First-principles data

formula & space group & system & theory & result & experiment \\
\hline
ordered ZnS0.6Se0.4 & Cm & - & GGA-PBEsol & lattice constant a 6.695 Å; b-axis lattice constant 3.865 Å; cell parameter along the c axis 15.98 Å & - \\
Sn2SeTe & C2/m & - & GGA-PBEsol & lattice constant a 14.38 Å; b-axis lattice constant 4.322 Å; cell parameter along the c axis 7.418 Å; crystal density 6.487 g/cc; avg. NN distance rNN 3.015 Å; conventional-cell β 99.55 deg & - \\
MgB2SnO6 & R-3 & Si incorporated on the B sublattice, x_Si = 25% & r²SCAN & lattice constant a 4.836 Å; cell parameter along the c axis 15.26 Å; ⟨d⟩ from the doped site to its 3 NNs 1.569 Å; volumetric strain based on volume per atom 7.570 % & - \\
Mg2Zn3O5 & Cm & - & GGA-PBE & lattice constant a 10.80 Å; b-axis lattice constant 3.275 Å; cell parameter along the c axis 7.993 Å & - \\
PtSSe & - & 2D sheet & GGA-PBEsol & lattice constant a 3.615 Å; geometric thickness (center to center of the outermost atoms) 2.526 Å & - \\
Sn3Ge3N8 & P-6 & - & GGA-PBEsol & lattice constant a 8.415 Å; cell parameter along the c axis 3.244 Å; crystal density 5.726 g/cc; avg. NN distance rNN 1.898 Å; average distance between N and its 3 nearest neighbours 1.947 Å & - \\
C & R-3 & - & GGA-PBEsol & lattice constant a 6.318 Å; cell parameter along the c axis 3.846 Å; crystal density 3.600 g/cc; avg. NN distance rNN 1.494 Å; minimum interatomic distance excluding H atoms 1.478 Å & C (phase not stated): density = 3.52 g/cm³ (single crystal, 298 K, listed as crystal) \\
AlSb & F-43m & - & GGA-PBE & lattice constant a 6.222 Å; crystal density 4.102 g/cc; avg. NN distance rNN 2.694 Å; average distance between Al and its 4 nearest neighbours 2.694 Å & a = 6.136 Å (sphalerite, 298 K), density = 4.18 g/cm³ (solid at its melting point) \\
PbSi2N4 & I-42d & Al incorporated on the Pb sublattice, site fraction 1/4 & GGA-PBE & lattice constant a 6.816 Å; cell parameter along the c axis 6.989 Å; ⟨d⟩ from the doped site to its 4 NNs 1.900 Å; volumetric strain based on volume per atom -3.738 % & - \\
Mo2SSe3 & P3m1 & P substituting for S, 1 in 4 & PBE+D3(BJ) & lattice constant a 3.256 Å; cell parameter along the c axis 12.36 Å; ⟨d⟩ from the doped site to its 3 NNs 2.415 Å; volumetric strain based on volume per atom -0.930 % & - \\
SrTe2 (strontium telluride) & Pa-3 & - & GGA-PBE & lattice constant a 7.933 Å; crystal density 4.561 g/cc; avg. NN distance rNN 2.977 Å; smallest interatomic separation 2.784 Å & - \\
ordered In0.5Ga0.5AlO3 & Cm & - & LDA & lattice constant a 11.36 Å; b-axis lattice constant 2.984 Å; cell parameter along the c axis 6.178 Å & - \\
vacancy-ordered double perovskite Cs2WCl6 & Fm-3m & - & GGA-PBEsol & lattice constant a 10.13 Å & a = 10.27 Å (K2PtCl6 type, X-ray powder diffraction) \\
ordered Mo0.5W0.5Se2 & P-6m2 & As incorporated on the Se sublattice (next to 3 Mo), site fraction 1/16 & PBE+D3(BJ) & lattice constant a 3.286 Å; cell parameter along the c axis 12.53 Å; ⟨d⟩ from the doped site to its 3 NNs 2.522 Å; volumetric strain based on volume per atom -1.062 % & - \\
ordered Si0.5Ge0.5 & Cm & Bi incorporated on the Ge sublattice (site 2 of 6), x_Bi = 8.33% & GGA-PBEsol & lattice constant a 9.693 Å; b-axis lattice constant 3.945 Å; cell parameter along the c axis 15.36 Å; ⟨d⟩ from the doped site to its 4 NNs 2.675 Å; volumetric strain based on volume per atom 3.153 % & - \\
MnFe2Pd4Ni5 & Pmm2 & Co substituting for Ni (next to 4 Fe, 4 Ni and 4 Pd), 10% Co & GGA-PBEsol & lattice constant a 3.627 Å; b-axis lattice constant 3.660 Å; cell parameter along the c axis 11.09 Å; ⟨d⟩ from the doped site to its 12 NNs 2.559 Å; volumetric strain based on volume per atom -0.079 % & - \\